Calculated properties

Formula  Space group  Functional  Bulk modulus [GPa]
tetragonal Na2Pd4TlIn  P4/mmm  r²SCAN  91
orthorhombic Ac2Ge2O7  Cmc2_1  r²SCAN  128
orthorhombic ordered SrI1.5Br0.5  Pmc2_1  r2SCAN+rVV10  21
CsNa2BP2  I4/mmm  r2SCAN+rVV10  26